Calculated properties

The complex formed by a vacant Zn site and the H interstitial in wurtzite ZnO (charge 0, spin 1/2, about C1 symmetry, nucleus: O with 3 Zn at 2.00 to 2.01 Å, with the most spin) was studied in HSE, where its p contribution to the site's PAW-sphere spin magnetisation equals 0.669 electrons. The Ti interstitial in m-HfO2 (N↑ − N↓ equivalent to 1 μB at q = +1 and 0 μB at q = 0) was studied in DD-r²SCAN + one-dimensional multiphonon theory with HSE06 coupling (remark: the spin is unsure; near or past the s-wave limit, so it only shows fast capture; such values missed their lab check badly, and real capture can be far faster), where its electron-capture cross section of the +1 charge state at room temperature, direct multiphonon process equals 6.3e-13 cm².